DFT results

## orthorhombic Cs4PF(100) slab (Pmn21, orthorhombic), 11.4 Å film
WC results
remark: doubtful
work function: 0.78 eV

## monoclinic YNbO4(100) slab (P21, monoclinic), 5.2 Å film
PBE results
electron affinity: 3.94 eV

## cubic RuGe2 (Fm-3m, cubic)
MACE-MPA-0 (machine-learned potential) results
volume: 17.1 Å³ per atom

## rhombohedral NbV2MoO6 (R3, rhombohedral)
PBEsol results
remark: doubtful
calculated band gap: 0.00 eV

## monoclinic Zn2InGaAl2O8 (C2/m, monoclinic)
HSE06@PBE results
calculated band gap: 4.22 eV

## orthorhombic TiSi(010) slab (Cmmm, orthorhombic), 6.3 Å film
r2SCAN results
surface energy: 1.15 J/m²

## monoclinic Al5PAs3Sb (Cm, monoclinic)
r2SCAN results
volume: 23.5 Å³ per atom

## LaLuZr2O7 (Imma)
SevenNet-l3i5 (machine-learned potential) results
bulk modulus: 160 GPa